Within optB88-vdW, BaSrPbHfO₆ (F-43m) (remark: doubtful: the cell and its end members may not have kept one structure) is found to have an energy relative to the composition-weighted average of Ba₂PbHfO₆ and Sr₂PbHfO₆ in their Fm-3m forms of 3.415 meV/atom.